{"formula": "C on O's site near the interface of amorphous SiO2 on amorphous InGaZnO4", "case": "2.5 Å into the amorphous InGaZnO4 from interface 2", "xc": "TASK", "remark": "one site in one model; a metastable level in HSE06; the glass itself may hold the carrier; includes a wider rearrangement of the stack; an unsure charge correction; the same calculation in HSE06 missed its lab check", "ε(+5/+4) − E_VBM, a-InGaZnO4 [eV]": 0.06}